With r²SCAN, we obtain for MgCoGa<sub>3</sub> in Pnma, no. 62 a bare plasma frequency ω<sub>pl</sub> of 3.80 eV, a root mean square (RMS) electron velocity on the Fermi surface of 3.99 ×10⁵ m/s, a ρ·λ of 14.6 ×10⁻¹⁶ Ω m², a minimum unscreened plasma frequency of 3.08 eV, a max. plasma freq. of 4.62 eV and an electrical resistivity times electron mean free path (ρ·λ) for transport along the best axis of 9.99 ×10⁻¹⁶ Ω m². Calculations on PdAu<sub>3</sub>In<sub>3</sub>Sn<sub>3</sub> in P3m1, no. 156 with r²SCAN yield a V<sub>zz</sub> at the Pd nucleus of -3.80 ×10²¹ V/m², an electric field gradient asymmetry η at the palladium nucleus of 0.00, an absolute value of eQV_zz/h at the palladium nucleus of 60.6 MHz and a max. NQR freq. (Pd) of 18.2 MHz.